ωB97M-V//ωB97X-D3(BJ) run on gas-phase dissociation SiH2(NsBu2)⁻ → SiH2 + NsBu2⁻ (remark: not checked against measurements) finished: energy change on dissociation at 0 K = 3.19 eV
PBEsol on r2SCAN+rVV10 geometries run on SrHfO3 crystallized in a perovskite lattice, (001) film at +3% biaxial strain, space group Pnma, pseudocubic axes a ≤ b (remark: not checked against measurements) finished: average Born effective charge of O along the a axis = -2.73 e, average Born effective charge of O along the b axis = -2.73 e, mean Z*cc(O) = -2.76 e